- aqueous species Pb(NH2OH)(OH)(H2O)4⁺, distorted pentagonal pyramidal, singlet, ligand bound by 1 amine N, protonated at O on N; ligand, in any protonation state: hydroxylamine: B3LYP-D4/C-PCM with no outer waters length of the bond between Pb and the amine N of the ligand 2.619 angstrom, Pb–O distance to the hydroxido ligand 2.266 angstrom, shortest Pb–OH2 bond length 2.654 angstrom, longest Pb–water bond distance 2.929 angstrom
- antiparallel bilayer ZrSe2 sliding from AbC AcB to AbC BaC stacking, biaxial strain of -4%, stacking sequence read from the bottom up, capital letters denote anions: rev-vdW-DF2 (remark: the same calculation in r2SCAN+rVV10 missed its lab check; rough, as the gap is nearly or fully closed; sensitive to the choice of valence shells) Frenkel–Kontorova width of a shear-type domain wall 4.29 nm
- zinc-blende boron phosphide, Cl_P, q = +2, no scattering by free electrons or holes: PBEsol (partly with r2SCAN force constants) + T-matrix and Boltzmann transport (remark: the same calculation in r2SCAN missed its lab check on dopants that give free carriers; from a small supercell, whose images affect the defect strongly) phonon thermal conductivity at room temperature and a defect density of 1 × 10¹⁷ cm⁻³ 492 W/m·K, lattice component of the thermal conductivity at room temperature with 1 × 10¹⁸ defects per cm³ 465 W/m·K, lattice thermal conductivity (LTC) with 1 × 10^19 defects/cm^3 at room temperature 355 W/m·K, lattice thermal conductivity (LTC) with 1 × 10^20 defects/cm^3 at room temperature 178 W/m·K, lattice thermal conductivity at room temperature for a defect concentration of 1 × 10²¹ cm⁻³ 65.5 W/m·K
- amorphous 1:3:2 indium-gallium-zinc oxide, Ga atom (bonded to 4 O; 3.27 Å from the defect) at an O vacancy holding one H (charge +1; as H on metal; the missing O was bonded to 2 Ga and 1 Zn; nearest metals Ga at 2.0 Å, Ga at 2.0 Å, Zn at 2.9 Å, Ga at 3.2 Å and Ga at 3.3 Å): LAK on r2SCAN geometries (remark: such values missed their lab check; a learned potential made the glass; the sign means little, as η is near 1) ⁷¹Ga quadrupole coupling C_Q (eQV_zz/h) -7.3 MHz
- isolated slab with 3 metal-atom layers built from bulk P42/nmc Hf0.5Zr0.5O2 in the (101) orientation, indexed with a = 3.6 Å, b = 3.6 Å, c = 5.2 Å, Hf and Zr on alternating planes, each surface with 4 × (2 F in place of one O) per 45 Å²: one-shot HSE06 on r2SCAN+rVV10 orbitals and geometries (remark: not checked against measurements) bulk energy difference ΔE, parent phase minus monoclinic (P21/c) phase 125.9 meV per cation
- indium zinc oxide (amorphous, 1 In per 1 Zn), In atom (bonded to 5 O and 1 H; to 6 O without the defect; 2.12 Å from the defect) at an O vacancy holding one H (charge +1; as H on metal; the missing O was bonded to 2 In and 1 Zn; nearest metals Zn at 1.9 Å, In at 1.9 Å, In at 2.1 Å, Zn at 3.4 Å and Zn at 3.5 Å): r2SCAN (remark: such values missed their lab check, which had only other elements; a learned potential made the glass) quadrupole coupling constant C_Q of ¹¹⁵In 259 MHz, quadrupolar asymmetry 0.66
- Si(111), with one H on each top Si atom, etch step (*Si)GeH2Cl + HF(g) → *SiH + GeH2ClF(g) (HF breaking the last Ge-Si back bond), 1.15 nm² cell: HSE06-D3(BJ)//r2SCAN+rVV10 with a CCSD(T) cluster correction (remark: r2SCAN+rVV10 missed its lab check on barriers) E(TS) − E(adsorbed reactants) 2.40 eV, TS energy relative to isolated reactants 2.16 eV, reverse barrier from the adsorbed products 2.30 eV
- Si nitride Si-N scission by H3PO4 (Si(NH2)2F-NHSiH3 cluster, aqueous phase), 1 further explicit water, etchant at 1 mol/L, associative path: r2SCAN-D4/SMD//B3LYP-D4 (remark: this method missed its lab check; in ωB97M-V/SMD it lies below a neighboring minimum, so is no barrier from that side) ΔG(TS4) vs. separated reactants (H transfer, 25 °C) -84.2 kJ/mol, ΔG(TS5) vs. separated reactants (H transfer, 25 °C) -92.5 kJ/mol
- the gas-phase dissociative electron attachment e⁻ + ZrCl2(OEt) → ZrCl(OEt)⁻ + Cl: CCSD(T)//ωB97X-D3(BJ) (remark: not checked against measurements) thermochemical threshold at 0 K 4.24 eV
- clean W(110) surface, reaction C6H13S* → C6H12 + SH* at a full inhibitor layer of hexanethiol (bound by HexSH → C6H13S* + ½ H2; 6.1 per nm²), 1.48 nm² periodic slab model: rev-vdW-DF2//r2SCAN+rVV10 (remark: r2SCAN+rVV10 missed its lab check on layers' densities and losses; the reference surface relaxed to a lower form; the saddle may be that of another motion) energy barrier 1.74 eV
- Cl adatom on Co/Si-terminated CoSi2(110): detailed balance with unit sticking on r2SCAN+rVV10//rev-vdW-DF2 (remark: the same calculation in rev-vdW-DF2 missed its lab check on binding energies) log₁₀ of the desorption rate coefficient in s⁻¹ at 200 °C -22.6, log₁₀ of the desorption rate coefficient in s⁻¹ at 300 °C -16.2, log₁₀ of the desorption rate coefficient in s⁻¹ at 400 °C -11.7
- H2O2* → 2 OH* on Rh(111): harmonic transition-state theory on rev-vdW-DF2 (remark: this method missed its lab check on barriers; the saddle is mainly another motion than the bond's breaking) 200 °C forward rate constant, log10(k/s⁻¹) 12.0, 300 °C forward rate constant, log10(k/s⁻¹) 12.1, 400 °C forward rate constant, log10(k/s⁻¹) 12.1, log10 of the reverse rate constant in s⁻¹ at 300 °C, per site at unit coverages -12.0, log10 of the probability of reaction per surface impingement from the gas at 300 °C 0.0